Cd3BeTe4 (space group I-42m) was studied in r²SCAN+rVV10, where its bulk modulus B_0 equals 47 GPa. Within r²SCAN+U, Co2Mn3O8 (space group Pmn21) is found to have a bulk modulus B_0 of 165 GPa. zinc-blende ZnSe was studied in evGW0 from r²SCAN, where its minimum vertical QP gap in eigenvalue-only self-consistent GW with fixed W (evGW0) equals 2.93 eV. Experiment gives it a band gap of 2.8 eV (0 K). CoZr15O32 (space group P1) was studied in PBE0 (remark: the magnetic order is undecided), where its magnetic moment equals 0.1 Bohr magnetons per atom. Within r²SCAN+rVV10, Sc2Hf3Ge4 (space group P21/c) is found to have an elastic shear modulus of 71 GPa and a Young's modulus E of 177 GPa. Ca2Pt7GaP3 (space group I-4m2) was studied in r2SCAN meta-GGA, where its magnetic moment equals 0.0 Bohr magnetons per atom. Within DFT (PBEsol), Zr8N5 (space group P-4m2) is found to have an elastic shear modulus of 94 GPa and a Young's modulus E of 242 GPa. Within r2SCAN meta-GGA, Tb2CuGe4O12 (space group P-1) is found to have an elastic shear modulus of 43 GPa and a Young's modulus E of 114 GPa. Within r2SCAN meta-GGA, Ag2AuBr6 (space group P21/c) is found to have a magnetic moment of 0.0 Bohr magnetons per atom. Within r2SCAN meta-GGA, AlTi7N8 (space group Fm-3m) is found to have an elastic shear modulus of 195 GPa and a Young's modulus E of 478 GPa. Within r2SCAN meta-GGA, CaB2C2 (space group I4/mcm) is found to have a volumetric mass density of 2.70 g/cm^3, an energy above the lowest-energy combination of other phases of -71 meV atom⁻¹ and a crystal binding energy relative to isolated atoms of 6.37 eV atom⁻¹. Within r2SCAN meta-GGA, the CaMgZn (102) surface (space group Amm2) is found to have an E_surf of 0.7 J/m2.